Calculations on GdNO4 (Aem2) with hybrid DFT (HSE06) yield a net spin moment of 0.00 μB/atom.
Calculations on CsDyZnTe3 (cesium dysprosium zinc telluride) (Cmcm) with DFT (r2SCAN) (remark: 4f moments left out) yield a net spin moment of 0.00 μB/atom.